First-principles data

Q: What does LDA give for a neutral missing Sn atom (4-fold site) in Sr2AuZn4Sn3 in P-4m2, no. 115 (30-atom cell)?
A: The mean density of states in a window of roughly ±0.4 eV centred on E_F is 0.377 states/eV per atom.

Task: estimate the HSE06 result for a neutral missing Ru atom (site 4 of 5) in Ru5Rh4Pt in Pm, no. 6 (40-atom cell).
Answer: mean density of states in a window of roughly ±0.4 eV centred on E_F 0.859 states/eV per atom

Q: What does PBEsol+U give for a substitutional Sr impurity at the Y site in ThSi2-type yttrium disilicide in I41/amd, no. 141 (1 in 10)?
A: The mean density of states in a window of roughly ±0.4 eV centred on E_F is 0.430 states/eV per atom.

Task: estimate the HSE12 result for a neutral missing Se atom (site 1 of 6) in TaWMoSe6 in Cm, no. 8 (27-atom cell).
Answer: mean density of states in a window of roughly ±0.4 eV centred on E_F 0.211 states/eV per atom

Q: What does HSE06+D3(BJ) give for Pb substituting for Ta in TaS2 in R-3m (1 in 8)?
A: The mean density of states in a window of roughly ±0.4 eV centred on E_F is 0.362 states/eV per atom.

Task: estimate the HSE06 result for a substitutional Zr impurity at the Sc site (8-fold site) in Sc3NiC4 in Immm, no. 71 (1 in 12).
Answer: mean density of states in a window of roughly ±0.4 eV centred on E_F 0.171 states/eV per atom

Q: What does r2SCAN+rVV10 give for neutral W on the As site (8-fold site) in WAs2 (tungsten diarsenide) in C2/m, no. 12 (36-atom cell)?
A: The mean density of states in a window of roughly ±0.4 eV centred on E_F is 0.433 states/eV per atom.

Task: estimate the PBEsol result for a neutral Pd-on-Mg antisite in MgPd2Zn in P4/mmm (32-atom cell).
Answer: mean density of states in a window of roughly ±0.4 eV centred on E_F 0.249 states/eV per atom

Q: What does PBEsol give for neutral Ag on the Ru site (next to 2 Co, 4 Nb and 6 Ru) in Nb3Ru5Co2Ag2 in Pm, no. 6 (24-atom cell)?
A: The mean density of states in a window of roughly ±0.4 eV centred on E_F is 0.821 states/eV per atom, the DOS spin polarization near E_F is -5.15 %, the total spin moment per cell is 1.222 μB and the max. atomic spin moment m_s is 0.496 μB.

Q: What does PBEsol give for CoCuSn3 in P63mc, no. 186?
A: The mean density of states in a window of roughly ±0.4 eV centred on E_F is 0.438 states/eV per atom and the mixing energy relative to Cu2Sn3 and Co2Sn3 in the P63/mmc structure is -27.60 meV/atom.

Task: estimate the HSE12 result for Sr15CaSb4As4 in Imm2, no. 44.
Answer: mean density of states in a window of roughly ±0.4 eV centred on E_F 0.386 states/eV per atom

Q: What does PBEsol give for a neutral Mo-on-Ta antisite in TaMo4 in I4/mmm (25-atom cell)?
A: The mean density of states in a window of roughly ±0.4 eV centred on E_F is 0.536 states/eV per atom.

Q: What does HSE06 give for Cl substituting for S (site 1 of 2) in Y4CS3 in I4/mmm (1 in 12)?
A: The mean density of states in a window of roughly ±0.4 eV centred on E_F is 0.268 states/eV per atom.

Task: estimate the optB88-vdW result for Pt5SSe9 in P3m1, no. 156 (remark: doubtful).
Answer: mean density of states in a window of roughly ±0.4 eV centred on E_F 0.242 states/eV per atom

Q: What does BEEF-vdW give for a substitutional Mg impurity at the In site in U2Ni2In in P4/mbm, no. 127 (1 in 6)?
A: The mean density of states in a window of roughly ±0.4 eV centred on E_F is 2.203 states/eV per atom, the total spin moment per cell is 19.12 μB and the max. atomic spin moment m_s is 1.724 μB.

Q: What does HSE06 give for a substitutional Pt impurity at the Ni site in RuNiCu8Al2 in P3m1, no. 156 (1 in 4)?
A: The mean density of states in a window of roughly ±0.4 eV centred on E_F is 0.334 states/eV per atom.

Task: estimate the PBEsol result for a substitutional I impurity at the Se site in Y2Ga2Se in R-3m, no. 166 (1 in 7).
Answer: mean density of states in a window of roughly ±0.4 eV centred on E_F 0.255 states/eV per atom

Q: What does HSE06 give for a substitutional Fe impurity at the Ni site in CoNi2Cu3Al6 in Cmmm, no. 65 (1 in 4)?
A: The mean density of states in a window of roughly ±0.4 eV centred on E_F is 0.199 states/eV per atom and the DOS spin polarization near E_F is -13.91 %.

Task: estimate the PBEsol result for a substitutional Si impurity at the In site in B1 indium arsenide (6.25% Si) (remark: doubtful: the k-mesh, or the interpolation on it, may be too coarse).
Answer: mean density of states in a window of roughly ±0.4 eV centred on E_F 0.510 states/eV per atom

Task: estimate the r2SCAN+D3(BJ)-ATM result for ZrCu4Zn in F-43m, no. 216.
Answer: mean density of states in a window of roughly ±0.4 eV centred on E_F 0.327 states/eV per atom

Q: What does OFR2 give for a substitutional Ag impurity at the Mo site in MoAl5 in R-3c, no. 167 (25% Ag)?
A: The mean density of states in a window of roughly ±0.4 eV centred on E_F is 0.382 states/eV per atom.

Q: What does HSE06 give for a sheet of MnAsS4?
A: The mean density of states in a window of roughly ±0.4 eV centred on E_F is 0.164 states/eV per atom, the DOS spin polarization near E_F is 0.33 % and the max. atomic spin moment m_s is 3.166 μB.

Task: estimate the LDA result for a substitutional Ba impurity at the Sr site in Sr2Pt3Sn in R-3m, no. 166 (1 in 8).
Answer: mean density of states in a window of roughly ±0.4 eV centred on E_F 0.456 states/eV per atom

Task: estimate the HSE06 result for Pd2B in Pnnm, no. 58.
Answer: mean density of states in a window of roughly ±0.4 eV centred on E_F 0.204 states/eV per atom